First-principles data

[r²SCAN+rVV10] bare Mo(110), reaction Mo(CO)6 → Mo(CO)5* + CO* (dissociative adsorption), 1.12 nm² cell (remark: not checked against measurements): product energy referenced to the separated reactants = -5.77 eV, product energy referenced to the separated reactants, at the energetically preferred site found = -6.45 eV